[DFT-r2SCAN] AlB2-type MnB2 in P6/mmm, dilute Ti solute on Mn's site: ΔH_soln (at solute saturation) = 0.74 eV, volume change = 2.1 Å³ per solute atom
[DFT-r2SCAN] tetragonal WSi2 in I4/mmm, dilute Ca solute (remark: it replaces W): ΔH_soln (at solute saturation) = 4.28 eV, volume change = 11.7 Å³ per solute atom
[DFT-r2SCAN] L12 Ni3Pt, dilute solid solution of zirconium (remark: it replaces Ni): ΔH_soln (at solute saturation) = 1.91 eV, volume change = 10.1 Å³ per solute atom, magnetic moment m of the solute = -0.1 μ_B
[DFT-r2SCAN] Cr2GaC in P6_3/mmc, dilute solid solution of yttrium (remark: it replaces Cr): ΔH_soln (at solute saturation) = 1.39 eV, volume change = 13.0 Å³ per solute atom
[DFT-r2SCAN] delta-Ni2Si, dilute solid solution of arsenic (remark: it replaces Si): ΔH_soln (at solute saturation) = 0.54 eV, volume change = 3.6 Å³ per solute atom
[DFT-r2SCAN] ScB9N in R-3m, dilute solid solution of silicon (remark: it replaces Sc): ΔH_soln (at solute saturation) = 1.94 eV, volume change = 0.6 Å³ per solute atom
[DFT-r2SCAN] YCuAl in P-62m, dilute solid solution of zinc (remark: it replaces Cu): ΔH_soln (at solute saturation) = -0.09 eV, volume change = 3.2 Å³ per solute atom
[DFT-r2SCAN] ζ-Mn2N, dilute substitutional B impurity at the N site: ΔH_soln (at solute saturation) = 1.58 eV, volume change = 0.4 Å³ per solute atom, magnetic moment m of the solute = 0.1 μ_B
[DFT-r2SCAN] B13C2 in R-3m, dilute Cu solute (remark: it replaces C): ΔH_soln (at solute saturation) = 0.74 eV, volume change = -0.1 Å³ per solute atom
[DFT-r2SCAN] purple plague (AuAl2) in Fm-3m, dilute Sn solute (remark: it replaces Al): ΔH_soln (at solute saturation) = 0.26 eV, volume change = 8.4 Å³ per solute atom
[DFT-r2SCAN] ScNbB4 in Immm, dilute substitutional O impurity at the B site: ΔH_soln (at solute saturation) = 5.88 eV, volume change = 5.5 Å³ per solute atom
[DFT-r2SCAN] δ-TaN, dilute substitutional vanadium impurity at the Ta site: ΔH_soln (at solute saturation) = -0.85 eV, volume change = -3.7 Å³ per solute atom, magnetic moment m of the solute = 1.7 μ_B